Calculated properties

r2SCAN meta-GGA gives the (10$\bar{1}$0) surface plane of HfB$_2$ (hafnium diboride) (space group P6/mmm) (AlB2-type structure, 16.3 Å slab, relaxed in the 1×1 cell, cut between atomic planes 0.91 Å apart, with Hf outermost on one side and B on the other, on the side cut with B outermost, for the outermost B atom) (remark: r2SCAN probably overstates the clean faces' magnetism) a z − z$_{bulk}$ (z along the outward surface normal) of -0.29 Å, a lateral atomic relaxation from the bulk-truncated position of 0.00 Å, a Bader charge of -0.77 e and a shortest B-B interatomic distance of 1.656 Å.

r2SCAN meta-GGA gives the (100) surface of HfO2 (space group P42/nmc) (tetragonal structure, 17.9 Å slab, relaxed in the 1×1 cell, cut between atomic planes 1.79 Å apart, with Hf and O outermost on both sides, for the Hf atom 1.57 Å below the outermost atom) (remark: may depend on the slab's thickness) a z − z$_{bulk}$ (z along the outward surface normal) of 0.42 Å, a lateral atomic relaxation from the bulk-truncated position of 0.78 Å, a Bader charge of 2.64 e and a closest Hf-O contact of 2.026 Å.

r2SCAN meta-GGA gives the (110) surface plane of VAl$_3$ (vanadium trialuminide) (space group I4/mmm) (D022 structure, 15.9 Å slab, relaxed in the 1×1 cell, cut between atomic planes 1.32 Å apart, with Al outermost on one side and V and Al on the other, on the side cut with Al outermost, for the outermost Al atom) (remark: r2SCAN probably overstates the clean faces' magnetism) a z − z$_{bulk}$ (z along the outward surface normal) of -0.05 Å, a lateral atomic relaxation from the bulk-truncated position of 0.00 Å, a Bader charge of -0.19 e, a shortest Al-Al interatomic distance of 2.596 Å and an on-site magnetic moment m of 0.00 μ_B.

r2SCAN meta-GGA gives the (111) surface plane of BeSe (beryllium selenide) (space group F$\bar{4}$3m) (20.9 Å slab, relaxed in the 1×1 cell, cut between atomic planes 2.24 Å apart, with Be outermost on one side and Se on the other, on the side cut with Be outermost, for the outermost Be atom) (remark: may depend on the slab's thickness) a z − z$_{bulk}$ (z along the outward surface normal) of -0.37 Å, a lateral atomic relaxation from the bulk-truncated position of 0.00 Å, a Bader charge of 1.48 e, a closest Be-Se contact of 2.129 Å and an on-site magnetic moment m of 0.14 μ_B.

r2SCAN meta-GGA predicts that AuSn(0001) (space group P6$_3$/mmc) (NiAs-type structure, 16.8 Å slab, relaxed in the 1×1 cell, cut between atomic planes 1.40 Å apart, with Sn outermost on one side and Au on the other, on the side cut with Au outermost, for the outermost Sn atom) (remark: the clean faces are a reconstruction, which may need heat to form) has a z − z$_{bulk}$ (z along the outward surface normal) of 0.85 Å, a lateral atomic relaxation from the bulk-truncated position of 0.00 Å, a Bader charge of 0.74 e and a closest Sn-Au contact of 2.657 Å.

r2SCAN meta-GGA gives the (0001) surface plane of AlN (aluminum nitride) (space group P6$_3$mc) (wurtzite structure, 19.9 Å slab, relaxed in the 1×1 cell, cut between atomic planes 1.90 Å apart, with Al outermost on one side and N on the other, on the side cut with N outermost, for the N atom 2.33 Å below the outermost atom) (remark: may depend on the slab's thickness) a z − z$_{bulk}$ (z along the outward surface normal) of -0.05 Å, a lateral atomic relaxation from the bulk-truncated position of 0.00 Å, a Bader charge of -2.37 e, a closest N-Al contact of 1.872 Å and an on-site magnetic moment m of 0.07 μ_B.

r2SCAN meta-GGA predicts that the (010) surface of Ga2O3 (space group C2/m) (β-gallia-type structure, axes b < c < a, β = 104°, 13.7 Å slab, relaxed in the 1×1 cell, a cut that shares one atomic plane's atoms between the two sides, with Ga and O outermost on both sides, for the outermost O atom) (remark: a lower structure may be missing; may depend on the slab's thickness; the clean faces are a reconstruction, which may need heat to form) has a z − z$_{bulk}$ (z along the outward surface normal) of 0.15 Å, a lateral atomic relaxation from the bulk-truncated position of 0.64 Å, a Bader charge of -1.23 e and a closest O-Ga contact of 1.797 Å.

DFT (PBEsol) gives the [001]-oriented step edge on the (110) face of Rh (rhodium) (space group Fm$\bar{3}$m) (unreconstructed, one layer high, from the vicinal (430) surface with terraces 9.3 Å wide, for the Rh atom with 6 neighbours within 3.20 Å) a displacement u$_⊥$ from the bulk lattice site (normal to the vicinal plane, positive outwards) of -0.15 Å, an average change from bulk in the lengths of bonds to neighboring atoms of -2.6 % and a mean energy of the filled d states (E$_F$ set to zero) of -2.18 eV.

DFT (PBEsol) predicts that a kink in the {100}-microfaceted close-packed step (A step) on the (111) surface of Co (cobalt) (space group Fm$\bar{3}$m) (unreconstructed, from the vicinal (659) surface with kinks 8.6 Å apart and terraces 8.1 Å wide, for the Co atom with 8 neighbours within 2.94 Å) has a displacement u$_⊥$ from the bulk lattice site (normal to the vicinal plane, positive outwards) of -0.08 Å, an average change from bulk in the lengths of bonds to neighboring atoms of -1.4 %, a mean energy of the filled d states (E$_F$ set to zero) of -2.02 eV and an on-site magnetic moment m of 1.73 μ_B.

r2SCAN meta-GGA gives the (101) surface plane of Bi$_2$O$_2$Se (bismuth oxyselenide) (space group I4/mmm) (anti-ThCr2Si2-type structure, 18.6 Å slab, relaxed in the 1×1 cell, cut between atomic planes 1.10 Å apart, with Bi outermost on both sides, for the O atom 1.98 Å below the outermost atom) a z − z$_{bulk}$ (z along the outward surface normal) of 0.04 Å, a lateral atomic relaxation from the bulk-truncated position of 0.17 Å, a Bader charge of -1.22 e and a closest O-Bi contact of 2.171 Å.

DFT (PBEsol) gives the (001) surface plane of FePd (iron palladium) (space group P4/mmm) (L10 structure, 18.6 Å slab, relaxed in the 1×1 cell, cut between atomic planes 1.86 Å apart, with Fe outermost on one side and Pd on the other, on the side cut with Fe outermost, for the outermost Fe atom) a z − z$_{bulk}$ (z along the outward surface normal) of -0.03 Å, a lateral atomic relaxation from the bulk-truncated position of 0.00 Å, a Bader charge of 0.25 e, a closest Fe-Pd contact of 2.621 Å and an on-site magnetic moment m of 2.96 μ_B.

DFT (PBEsol) gives a kink in a step parallel to the [1$\bar{1}$1] direction on the (110) facet of Ta (tantalum) (space group Im$\bar{3}$m) (unreconstructed, from the vicinal (17 14 -5) surface with kinks 12.3 Å apart and terraces 9.6 Å wide, for the Ta atom with 9 neighbours within 3.41 Å) a displacement u$_⊥$ from the bulk lattice site (normal to the vicinal plane, positive outwards) of -0.16 Å, an average change from bulk in the lengths of bonds to neighboring atoms of -2.2 % and a mean energy of the filled d states (E$_F$ set to zero) of -1.57 eV.

r2SCAN meta-GGA gives the (100) surface plane of InP (indium phosphide) (space group F$\bar{4}$3m) (20.7 Å slab, relaxed in the 1×1 cell, cut between atomic planes 1.48 Å apart, with P outermost on one side and In on the other, on the side cut with In outermost, for the outermost In atom) (remark: the clean faces are a reconstruction, which may need heat to form; may depend on the slab's thickness) a z − z$_{bulk}$ (z along the outward surface normal) of -0.10 Å, a lateral atomic relaxation from the bulk-truncated position of 0.97 Å, a Bader charge of 0.52 e, a closest In-P contact of 2.657 Å and an on-site magnetic moment m of 0.09 μ_B.

r2SCAN meta-GGA gives the (100) surface plane of BaTiO$_3$ (barium titanate) (space group P4mm) (tetragonal perovskite structure, 15.9 Å slab, relaxed in the 1×1 cell, cut between atomic planes 1.99 Å apart, with Ti and O outermost on one side and Ba and O on the other, on the side cut with Ba and O outermost, for the Ti atom 1.89 Å below the outermost atom) (remark: in r2SCAN the structure is unstable, or nearly so, even before it's strained; may depend on the slab's thickness) a z − z$_{bulk}$ (z along the outward surface normal) of 0.05 Å, a lateral atomic relaxation from the bulk-truncated position of 0.02 Å, a Bader charge of 2.28 e and a closest Ti-O contact of 1.858 Å.

r2SCAN meta-GGA predicts that the (11$\bar{2}$0) surface plane of TaN (tantalum nitride) (space group P$\bar{6}$2m) (ε-phase structure, 15.6 Å slab, relaxed in the 1×1 cell, cut between atomic planes 1.58 Å apart, with N outermost on one side and Ta on the other, on the side cut with N outermost, for the N atom 2.25 Å below the outermost atom) (remark: may depend on the slab's thickness; r2SCAN probably overstates the clean faces' magnetism; the clean faces are a reconstruction, which may need heat to form) has a z − z$_{bulk}$ (z along the outward surface normal) of -0.04 Å, a lateral atomic relaxation from the bulk-truncated position of 0.02 Å, a Bader charge of -1.64 e and a closest N-Ta contact of 2.005 Å.

r2SCAN meta-GGA predicts that CuPd(100) (space group Pm$\bar{3}$m) (17.9 Å slab, relaxed in the 1×1 cell, cut between atomic planes 1.49 Å apart, with Cu outermost on one side and Pd on the other, on the side cut with Pd outermost, for the outermost Pd atom) has a z − z$_{bulk}$ (z along the outward surface normal) of -0.05 Å, a lateral atomic relaxation from the bulk-truncated position of 0.00 Å, a Bader charge of -0.17 e and a closest Pd-Cu contact of 2.562 Å.

r2SCAN meta-GGA gives the (110) surface of HfSi2 (space group Cmcm) (C49 structure, axes c < a < b, 17.7 Å slab, relaxed in the 1×1 cell, cut between atomic planes 0.70 Å apart, with Si outermost on both sides, on one of the slab's two faces, for the Hf atom 1.25 Å below the outermost atom) (remark: r2SCAN probably overstates the clean faces' magnetism; may depend on the slab's thickness; the slab may have begun to change phase, so it may depend on the thickness) a z − z$_{bulk}$ (z along the outward surface normal) of -0.07 Å, a lateral atomic relaxation from the bulk-truncated position of 0.01 Å, a Bader charge of 1.28 e, a closest Hf-Si contact of 2.65 Å and an on-site magnetic moment m of 0.21 μ_B.